At the r²SCAN+rVV10 level, OsB (P-6m2) shows a width of the clear window above the lowest plasmon of 0.00 eV, a width of the hyperbolic range of photon energy of 0.00 eV, a chroma C* of 8, a lightness L* of 66, a redness a* of -2 and a yellowness b* of -8.
At the DFT-r2SCAN level, Na<sub>2</sub>RhSb (F-43m) shows a width of the clear window above the lowest plasmon of 0.00 eV, a width of the hyperbolic range of photon energy of 0.00 eV, a chroma C* of 55, a lightness L* of 76, a redness a* of 7 and a yellowness b* of 55.
According to DFT-r2SCAN, NaW<sub>2</sub>O<sub>6</sub> (Fm-3m) has a width of the clear window above the lowest plasmon of 1.46 eV, a width of the hyperbolic range of photon energy of 0.00 eV, a chroma C* of 68, a lightness L* of 35, a redness a* of 68 and a yellowness b* of 4.
According to DFT-r2SCAN, LiMg<sub>4</sub>Au<sub>5</sub>Ge<sub>5</sub> (I-4) has a width of the clear window above the lowest plasmon of 0.00 eV, a width of the hyperbolic range of photon energy of 0.00 eV, a chroma C* of 50, a lightness L* of 82, a redness a* of 3 and a yellowness b* of 50.
At the DFT-r2SCAN level, ScHfTi<sub>2</sub>N<sub>4</sub> (P4/mmm) shows a width of the clear window above the lowest plasmon of 0.00 eV, a width of the hyperbolic range of photon energy of 0.00 eV, a chroma C* of 63, a lightness L* of 78, a redness a* of 10 and a yellowness b* of 62.
According to DFT-r2SCAN, Nb<sub>2</sub>Sb<sub>3</sub>S<sub>4</sub>F (P-6m2) has a width of the clear window above the lowest plasmon of 0.00 eV, a width of the hyperbolic range of photon energy of 0.90 eV, a chroma C* of 4, a lightness L* of 77, a redness a* of 2 and a yellowness b* of 4.
At the DFT-r2SCAN level, PbY2Th2O6 (I4/mmm) shows a width of the clear window above the lowest plasmon of 0.70 eV, a width of the hyperbolic range of photon energy of 1.56 eV, a chroma C* of 15, a lightness L* of 40, a redness a* of 6 and a yellowness b* of -14.
At the DFT-r2SCAN level, Mg<sub>2</sub>InB<sub>2</sub> (P6<sub>3</sub>/mmc) shows a width of the clear window above the lowest plasmon of 0.00 eV, a width of the hyperbolic range of photon energy of 0.33 eV, a chroma C* of 2, a lightness L* of 88, a redness a* of 0.00 and a yellowness b* of -2.